crystal	symmetry	system	method	base-10 logarithm of the lithium tracer diffusivity D* (or its upper bound) at 600 K and 2% vacancies on the Li sublattice, by MD using a universal MLIP [cm²/s]	log10 partial ionic conductivity of lithium at 600 K with 2% of Li sites unoccupied (MD with a universal ML force field, value or upper bound) [S/cm]
HLi7N2	R-3m, No. 166	element: Li, temperature: 600, vacancies: 2	PET-MAD, by classical dynamics	-5.40	0.17